Computed values

| Compound | Functional | Remark | Result |
|---|---|---|---|
| NaCl(001)/Zr(0001) interface | r²SCAN+rVV10 | this method failed a lab check: a work of adhesion's change between two substrates | work of separation 0.58 J/m²; work of adhesion (at most twice the metal's surface energy) 0.58 J/m²; contact angle 135 degrees |
| cubic Sr3BiN(110)/orthorhombic CaTiO3(100) | r²SCAN+rVV10 | - | work of separation 0.86 J/m²; shortest distance across 2.51 Å; interface dipole -1.71 eV |
| tetragonal AlInP2(100) [zincblende (110)]/monoclinic As2Te3(201) | r²SCAN+rVV10 | - | work of separation 0.29 J/m²; shortest distance across 2.47 Å; interface dipole 0.49 eV |
| Fm-3m CaF2(111) on Fm-3m ScN(100) | r²SCAN+rVV10 | - | work of separation 0.73 J/m²; shortest distance across 2.24 Å; interface dipole -0.42 eV |